Simulation summary

* reaction CpH* → (Cp)* + H* on N-terminated ε-TaN(10-11): harmonic transition-state theory on RPBE//rev-vdW-DF2 base-10 logarithm of the forward reaction rate constant in s⁻¹ at 200 °C 0.4, base-10 logarithm of the forward reaction rate constant in s⁻¹ at 300 °C 2.8, base-10 logarithm of the forward reaction rate constant in s⁻¹ at 400 °C 4.5, log10 of the reverse rate constant in s⁻¹ at 300 °C, per site at unit coverages -2.5, log10 of the reaction probability per gas-surface collision at 300 °C -5.3
* surface reaction SiCl(ads) → Cl(ads) + Si(ads) on Mo(111): harmonic transition-state theory on r2SCAN+rVV10//rev-vdW-DF2 (remark: the same calculation in rev-vdW-DF2 missed its lab check on barriers; no saddle was found on the path) base-10 logarithm of the forward reaction rate constant in s⁻¹ at 200 °C 13.0, base-10 logarithm of the forward reaction rate constant in s⁻¹ at 300 °C 13.1, base-10 logarithm of the forward reaction rate constant in s⁻¹ at 400 °C 13.1, log10 of the reverse rate constant in s⁻¹ at 300 °C, per site at unit coverages 0.4
* the reaction Cu(P(CH3)3)(acac)* → Cu(P(CH3)3)* + acac* on Cu(111), acac: acetylacetonate: harmonic transition-state theory on optB88-vdW//rev-vdW-DF2 (remark: the same calculation in rev-vdW-DF2 missed its lab check on barriers) base-10 logarithm of the forward reaction rate constant in s⁻¹ at 200 °C 9.0, base-10 logarithm of the forward reaction rate constant in s⁻¹ at 300 °C 9.7, base-10 logarithm of the forward reaction rate constant in s⁻¹ at 400 °C 10.2, log10 of the reverse rate constant in s⁻¹ at 300 °C, per site at unit coverages 12.5, log10 of the reaction probability per gas-surface collision at 300 °C 0.0
* the reaction SiCl2OCH3* → CH3O* + SiCl2* on Si-terminated NbSi2(10-12): harmonic transition-state theory on RPBE//rev-vdW-DF2 base-10 logarithm of the forward reaction rate constant in s⁻¹ at 200 °C 9.1, base-10 logarithm of the forward reaction rate constant in s⁻¹ at 300 °C 9.8, base-10 logarithm of the forward reaction rate constant in s⁻¹ at 400 °C 10.3, log10 of the reverse rate constant in s⁻¹ at 300 °C, per site at unit coverages 10.7
* H2O* + I* → HI* + OH* on NiSi(111) (Ni/Si termination): harmonic transition-state theory on optB88-vdW//rev-vdW-DF2 (remark: the same calculation in rev-vdW-DF2 missed its lab check on barriers) base-10 logarithm of the per-site forward rate constant in s⁻¹ at 200 °C and unit coverages 8.0, base-10 logarithm of the per-site forward rate constant in s⁻¹ at 300 °C and unit coverages 8.8, base-10 logarithm of the per-site forward rate constant in s⁻¹ at 400 °C and unit coverages 9.3, log10 of the reverse rate constant in s⁻¹ at 300 °C, per site at unit coverages 10.5
* bond scission of adsorbed CHCHCHCHCH that gives CHCHCHCHC* and H* on ruthenium (10-11): harmonic transition-state theory on optB88-vdW//rev-vdW-DF2 (remark: the same calculation in rev-vdW-DF2 missed its lab check on barriers) base-10 logarithm of the forward reaction rate constant in s⁻¹ at 200 °C 10.9, base-10 logarithm of the forward reaction rate constant in s⁻¹ at 300 °C 11.3, base-10 logarithm of the forward reaction rate constant in s⁻¹ at 400 °C 11.6, log10 of the reverse rate constant in s⁻¹ at 300 °C, per site at unit coverages 5.2
* HN(CH3)2* -> CH3NHCH2* + H* on RhSi(011) with the MnP structure, Si-terminated, in the b < a < c setting: harmonic transition-state theory on RPBE//rev-vdW-DF2 base-10 logarithm of the forward reaction rate constant in s⁻¹ at 200 °C -2.9, base-10 logarithm of the forward reaction rate constant in s⁻¹ at 300 °C -0.3, base-10 logarithm of the forward reaction rate constant in s⁻¹ at 400 °C 1.6, log10 of the reverse rate constant in s⁻¹ at 300 °C, per site at unit coverages 5.5, log10 of the reaction probability per gas-surface collision at 300 °C -10.9
* CH3NC(CH3)(O)NCH3* + O* -> CH3NC(CH3)(O)NCH2* + OH* on Co (0001): harmonic transition-state theory on optB88-vdW//rev-vdW-DF2 (remark: the same calculation in rev-vdW-DF2 missed its lab check on barriers) base-10 logarithm of the per-site forward rate constant in s⁻¹ at 200 °C and unit coverages 0.2, base-10 logarithm of the per-site forward rate constant in s⁻¹ at 300 °C and unit coverages 2.4, base-10 logarithm of the per-site forward rate constant in s⁻¹ at 400 °C and unit coverages 4.0, log10 of the reverse rate constant in s⁻¹ at 300 °C, per site at unit coverages 4.1
* the reaction CCCC* → CCC* + C* on Si-terminated C54-TiSi2(111): harmonic transition-state theory on RPBE//rev-vdW-DF2 (remark: the surface itself rearranges) base-10 logarithm of the forward reaction rate constant in s⁻¹ at 200 °C 1.3, base-10 logarithm of the forward reaction rate constant in s⁻¹ at 300 °C 3.5, base-10 logarithm of the forward reaction rate constant in s⁻¹ at 400 °C 5.0, log10 of the reverse rate constant in s⁻¹ at 300 °C, per site at unit coverages 0.7
* reaction IrCp(CO)2* + O* → Ir(cyclo[CCHCHCHCH])(CO)2* + OH* on Ir(111): harmonic transition-state theory on r2SCAN+rVV10//rev-vdW-DF2 (remark: the same calculation in rev-vdW-DF2 missed its lab check on barriers) base-10 logarithm of the per-site forward rate constant in s⁻¹ at 200 °C and unit coverages -0.3, base-10 logarithm of the per-site forward rate constant in s⁻¹ at 300 °C and unit coverages 2.2, base-10 logarithm of the per-site forward rate constant in s⁻¹ at 400 °C and unit coverages 3.9, log10 of the reverse rate constant in s⁻¹ at 300 °C, per site at unit coverages 0.2
* F atom transfer from adsorbed SiHF3 to the Si-terminated Mo3Si(110) surface, leaving SiHF2*: harmonic transition-state theory on rev-vdW-DF2 (remark: this method missed its lab check on barriers) base-10 logarithm of the forward reaction rate constant in s⁻¹ at 200 °C 5.8, base-10 logarithm of the forward reaction rate constant in s⁻¹ at 300 °C 7.1, base-10 logarithm of the forward reaction rate constant in s⁻¹ at 400 °C 8.0, log10 of the reverse rate constant in s⁻¹ at 300 °C, per site at unit coverages 6.9, log10 of the reaction probability per gas-surface collision at 300 °C -2.9
* NiSi2(111) surface reaction SiH3N(C(CH3)(NCH(CH3)2))(CH(CH3)2) → iPr-amd + SiH3 (Si termination, all species adsorbed), iPr-amd: N,N'-diisopropylacetamidinate: harmonic transition-state theory on RPBE//rev-vdW-DF2 (remark: the reactant is unbound in this method, so this means little) base-10 logarithm of the forward reaction rate constant in s⁻¹ at 200 °C 2.3, base-10 logarithm of the forward reaction rate constant in s⁻¹ at 300 °C 3.8, base-10 logarithm of the forward reaction rate constant in s⁻¹ at 400 °C 4.8
* surface reaction SiF2I* → SiFI* + F* on the Si-terminated IrSi(011) surface (axes b < a < c): harmonic transition-state theory on r2SCAN+rVV10//rev-vdW-DF2 (remark: the same calculation in rev-vdW-DF2 missed its lab check on barriers) base-10 logarithm of the forward reaction rate constant in s⁻¹ at 200 °C 8.0, base-10 logarithm of the forward reaction rate constant in s⁻¹ at 300 °C 8.8, base-10 logarithm of the forward reaction rate constant in s⁻¹ at 400 °C 9.4, log10 of the reverse rate constant in s⁻¹ at 300 °C, per site at unit coverages 3.9
* CHCHCHCCHC* + O* -> CCHCHCCHC* + OH* on Rh (111): harmonic transition-state theory on optB88-vdW//rev-vdW-DF2 (remark: the same calculation in rev-vdW-DF2 missed its lab check on barriers) base-10 logarithm of the per-site forward rate constant in s⁻¹ at 200 °C and unit coverages -0.3, base-10 logarithm of the per-site forward rate constant in s⁻¹ at 300 °C and unit coverages 2.1, base-10 logarithm of the per-site forward rate constant in s⁻¹ at 400 °C and unit coverages 3.8, log10 of the reverse rate constant in s⁻¹ at 300 °C, per site at unit coverages 2.0
* elementary step CH3N(C)CH2CH2N(C)CH2* → CH3N(C)CH2CH2NC* + CH2* on CoAl(110) with mixed Al/Co termination: harmonic transition-state theory on r2SCAN+rVV10//rev-vdW-DF2 (remark: the same calculation in rev-vdW-DF2 missed its lab check on barriers; the energy of spin polarization is rev-vdW-DF2's; the slab's lower magnetic state isn't used) base-10 logarithm of the forward reaction rate constant in s⁻¹ at 200 °C 4.4, base-10 logarithm of the forward reaction rate constant in s⁻¹ at 300 °C 5.9, base-10 logarithm of the forward reaction rate constant in s⁻¹ at 400 °C 7.0, log10 of the reverse rate constant in s⁻¹ at 300 °C, per site at unit coverages -2.4
* Cl atom transfer from adsorbed SiBrCl3 to the Si-terminated Mo5Si3(110) surface, leaving SiBrCl2*: harmonic transition-state theory on rev-vdW-DF2 (remark: this method missed its lab check on barriers) base-10 logarithm of the forward reaction rate constant in s⁻¹ at 200 °C 7.1, base-10 logarithm of the forward reaction rate constant in s⁻¹ at 300 °C 8.0, base-10 logarithm of the forward reaction rate constant in s⁻¹ at 400 °C 8.7, log10 of the reverse rate constant in s⁻¹ at 300 °C, per site at unit coverages -5.9, log10 of the reaction probability per gas-surface collision at 300 °C -5.1
* the reaction Al(CH3)3I* + TiI3* → Al(CH3)2I* + Ti(CH3)I3* on Al-terminated Al3Ti(110): harmonic transition-state theory on RPBE//rev-vdW-DF2 (remark: only an estimate, as no saddle converged) base-10 logarithm of the per-site forward rate constant in s⁻¹ at 200 °C and unit coverages 4.4, base-10 logarithm of the per-site forward rate constant in s⁻¹ at 300 °C and unit coverages 5.8, base-10 logarithm of the per-site forward rate constant in s⁻¹ at 400 °C and unit coverages 6.8
* N(CH3)2* dissociation to CH3NCH2* + H* over the Ru/Si-terminated CsCl-type RuSi(110) slab: harmonic transition-state theory on RPBE//rev-vdW-DF2 base-10 logarithm of the forward reaction rate constant in s⁻¹ at 200 °C 4.4, base-10 logarithm of the forward reaction rate constant in s⁻¹ at 300 °C 5.8, base-10 logarithm of the forward reaction rate constant in s⁻¹ at 400 °C 6.9, log10 of the reverse rate constant in s⁻¹ at 300 °C, per site at unit coverages 7.6
* the reaction CH3CH(CH3)OH* → CH3CH(CH2)OH* + H* on W(110): harmonic transition-state theory on optB88-vdW//rev-vdW-DF2 (remark: the same calculation in rev-vdW-DF2 missed its lab check on barriers) base-10 logarithm of the forward reaction rate constant in s⁻¹ at 200 °C 5.2, base-10 logarithm of the forward reaction rate constant in s⁻¹ at 300 °C 6.4, base-10 logarithm of the forward reaction rate constant in s⁻¹ at 400 °C 7.2, log10 of the reverse rate constant in s⁻¹ at 300 °C, per site at unit coverages 2.3, log10 of the reaction probability per gas-surface collision at 300 °C -1.1
* MoOI2(ads) → MoOI(ads) + I(ads) on hexagonal MoSi2(10-11) (Si termination): harmonic transition-state theory on optB88-vdW//rev-vdW-DF2 (remark: the same calculation in rev-vdW-DF2 missed its lab check on barriers; the barrier may be too low, as DFT didn't follow the whole path) base-10 logarithm of the forward reaction rate constant in s⁻¹ at 200 °C 4.4, base-10 logarithm of the forward reaction rate constant in s⁻¹ at 300 °C 5.8, base-10 logarithm of the forward reaction rate constant in s⁻¹ at 400 °C 6.7
* cleavage of one Al–I bond of Al(acac)I2* to yield Al(acac)I* and I* on the Al/Rh-terminated (110) surface of RhAl, acac: acetylacetonate: harmonic transition-state theory on optB88-vdW//rev-vdW-DF2 (remark: the same calculation in rev-vdW-DF2 missed its lab check on barriers; an adsorbate has partly split; the barrier may be too low, as DFT didn't follow the whole path) base-10 logarithm of the forward reaction rate constant in s⁻¹ at 200 °C 11.3, base-10 logarithm of the forward reaction rate constant in s⁻¹ at 300 °C 11.5, base-10 logarithm of the forward reaction rate constant in s⁻¹ at 400 °C 11.6
* the reaction Al(N(CH3)2)* + H* → Al* + HN(CH3)2* on Al-terminated γ-TiAl(110): harmonic transition-state theory on optB88-vdW//rev-vdW-DF2 (remark: the same calculation in rev-vdW-DF2 missed its lab check on barriers) base-10 logarithm of the per-site forward rate constant in s⁻¹ at 200 °C and unit coverages -3.1, base-10 logarithm of the per-site forward rate constant in s⁻¹ at 300 °C and unit coverages -0.1, base-10 logarithm of the per-site forward rate constant in s⁻¹ at 400 °C and unit coverages 2.0, log10 of the reverse rate constant in s⁻¹ at 300 °C, per site at unit coverages 7.7
* *MoO(NH)Cl3 + *H → *MoO(NH)Cl2 + *HCl over Mo/N-terminated β-phase Mo2N(001): harmonic transition-state theory on rev-vdW-DF2 (remark: this method missed its lab check on barriers; a much lower path may exist; only an estimate, as no saddle converged) base-10 logarithm of the per-site forward rate constant in s⁻¹ at 200 °C and unit coverages -5.7, base-10 logarithm of the per-site forward rate constant in s⁻¹ at 300 °C and unit coverages -2.3, base-10 logarithm of the per-site forward rate constant in s⁻¹ at 400 °C and unit coverages 0.1
* H atom transfer from adsorbed AlH2F to the Al-terminated RuAl(100) surface, leaving AlHF*: harmonic transition-state theory on r2SCAN+rVV10//rev-vdW-DF2 (remark: the same calculation in rev-vdW-DF2 missed its lab check on barriers) base-10 logarithm of the forward reaction rate constant in s⁻¹ at 200 °C 0.2, base-10 logarithm of the forward reaction rate constant in s⁻¹ at 300 °C 2.6, base-10 logarithm of the forward reaction rate constant in s⁻¹ at 400 °C 4.2, log10 of the reverse rate constant in s⁻¹ at 300 °C, per site at unit coverages 9.4, log10 of the reaction probability per gas-surface collision at 300 °C 0.0